Computed values

1. Cu4TmLi (F-43m), (110) face: DFT-r2SCAN molecular H2O adsorption energy (DFT, r2SCAN) -1.00 eV
2. CuHfGe (Pnma), (210) face: DFT-r2SCAN molecular H2O adsorption energy (DFT, r2SCAN) -1.19 eV
3. Nb3Ru5B2 (P4/mbm), (100) surface: DFT-r2SCAN molecular H2O adsorption energy (DFT, r2SCAN) -1.06 eV
4. Mn2NiN2 (I4/mmm), (001) face: DFT-r2SCAN molecular H2O adsorption energy (DFT, r2SCAN) -0.38 eV
5. Dy3Rh2Ga9 (Immm), (001) surface: DFT-r2SCAN molecular H2O adsorption energy (DFT, r2SCAN) -0.96 eV